{"compound": "HfZn2Al", "space_group": "P4/mmm", "system": "(113) surface", "method": "DFT-PBEsol", "E_vac − EF [eV]": 4.0}
{"compound": "tetragonal K-In-Bi compound K2In7Bi", "space_group": "P4mm", "system": "neutral vacant In site (VIn), In-rich chemical potentials", "method": "r2SCAN+rVV10", "E_f [eV]": 0.4}
{"compound": "HfTi3O8", "space_group": "P-1", "system": "(01-1) surface", "method": "DFT-r2SCAN", "surface energy per unit area [J/m^2]": 1.0}
{"compound": "anti-CdI2-type OTi2", "space_group": "P-3m1", "system": "(01-11) facet", "method": "DFT-r2SCAN", "r2SCAN-calculated adsorption energy E_ads for CO [eV]": -3.313}